According to ωB97M-V/SMD//B3LYP-D4, the first transition state in the aqueous cleavage of the Al-N bond of Al(OH)2(H2O)-NHAl(OH)2(H2O) (a cluster model of AlN) by NH2OH (by its O) (3 further explicit waters, etchant at 1 mol/L, a path on which the metal first binds the new group; at this point: Al-O forms) has a Al-N Wiberg bond order (bond to the leaving group) of 0.44, an intrinsic atomic orbital charge on the central Al of 1.48 e, an intrinsic atomic orbital charge on the leaving N of -1.05 e and a Al-O Wiberg bond order (forming bond) of 0.15.